With DFT-HSE06, we obtain for B2 AlNi in Pm3̄m, no. 221 a D(E) averaged from about 0.4 eV below to about 0.4 eV above EF of 0.305 states/eV per atom.
Calculations on La2Pd4AuSb3 in C222 with HISS yield a D(E) averaged from about 0.4 eV below to about 0.4 eV above EF of 0.286 states/eV per atom.
With DFT-r2SCAN, we obtain for a neutral S vacancy (site 7 of 8) in a sheet of SnTiNb2S8 (36-atom cell) a D(E) averaged from about 0.4 eV below to about 0.4 eV above EF of 0.318 states/eV per atom.
With DFT-r2SCAN, we obtain for Hf at the Ca position in Ca₂CuO₃ in Immm, no. 71 (1 in 10) a D(E) averaged from about 0.4 eV below to about 0.4 eV above EF of 0.214 states/eV per atom.
Calculations on Cr3Si-type Mo₃Pt with AM05 yield a D(E) averaged from about 0.4 eV below to about 0.4 eV above EF of 0.984 states/eV per atom.
Calculations on Al₄Ca₂CuPd in Amm2, no. 38 with r2SCAN+D3(BJ)-ATM yield a D(E) averaged from about 0.4 eV below to about 0.4 eV above EF of 0.364 states/eV per atom.
With DFT-HSE06, we obtain for a neutral vacancy on the Ru sublattice (8-fold site) in AlHf₃Ru₄ in R3̄m, no. 166 (32-atom cell) a D(E) averaged from about 0.4 eV below to about 0.4 eV above EF of 0.290 states/eV per atom.
Calculations on Mg₂Pd₃Pt₉Sc₂ in I4/mmm, no. 139 with DFT-r2SCAN yield a D(E) averaged from about 0.4 eV below to about 0.4 eV above EF of 0.760 states/eV per atom and a mixing enthalpy with respect to P4/mmm MgScPd₆ and P4/mmm MgScPt₆ of -2.984 meV per atom.
Calculations on a neutral vacancy on the Te sublattice (site 2 of 2) in Pt₃S₂Se₂Te₂ in Cm, no. 8 (36-atom cell) with rVV10 (remark: doubtful: it relaxed to a cell whose proportions differ from the given one's by over 8%) yield a D(E) averaged from about 0.4 eV below to about 0.4 eV above EF of 0.353 states/eV per atom.
With DFT-HSE06, we obtain for Li at the Cu position in AuCuSn in I4/mmm, no. 139 (1 in 10) a D(E) averaged from about 0.4 eV below to about 0.4 eV above EF of 0.246 states/eV per atom.
Calculations on Cu₃Pt in Pm3̄m, no. 221 with WC yield a D(E) averaged from about 0.4 eV below to about 0.4 eV above EF of 0.489 states/eV per atom.
Calculations on Si at the As position in AsMnPd₅ in P4/mmm, no. 123 (1 in 4) with r2SCAN+rVV10 yield a D(E) averaged from about 0.4 eV below to about 0.4 eV above EF of 0.324 states/eV per atom, an electron spin polarization in an energy window around EF of 22.80 %, a net spin magnetisation per cell of 17.97 Bohr magnetons and a largest atomic spin magnetic moment of 4.305 Bohr magnetons.